First-principles data

Ca2ScCoO5 (Ima2, No. 46) by PBE+U => lattice parameter a 14.72 Å, b lattice parameter 5.759 Å, lattice parameter c 5.654 Å
ordered In0.5Al0.5Bi (P-4m2, No. 115) by PBE => lattice parameter a 4.697 Å, lattice parameter c 6.632 Å, D_calc 6.352 g/cc, ⟨d_NN⟩ 2.843 Å, minimum first-shell coordination distance d_min of Bi 2.810 Å, d_max from Bi to its first coordination shell 2.943 Å
InAl3PAs3 (Pm) by PBEsol => lattice parameter a 6.634 Å, b lattice parameter 4.038 Å, lattice parameter c 6.999 Å, D_calc 3.999 g/cc, ⟨d_NN⟩ 2.444 Å, β (conventional cell) 90.08 degrees
InS (C2/m), -0.5% biaxial strain in the (001) plane by PBE+D3(BJ) => lattice parameter a 11.63 Å, b lattice parameter 3.953 Å, lattice parameter c 4.289 Å, D_calc 5.299 g/cc, ⟨d_NN⟩ 2.552 Å, minimum first-shell coordination distance d_min of In 2.552 Å; vs experiment: unstrained InS (Pnnm): density = 5.18 g/cm³